Within HSE, Sc₂TaNbO₈ (scandium tantalum niobium oxide) (space group P2) (uniaxial [100] strain of -2.4%) is found to have a calculated smallest direct gap of 5.211 eV.
Within r²SCAN, CdSe (cadmium(II) selenide) (space group P3₂21) is found to have a calculated smallest direct gap of 0.970 eV. When CdSe (P63mc) is measured, the band gap is 1.75 eV (n-type).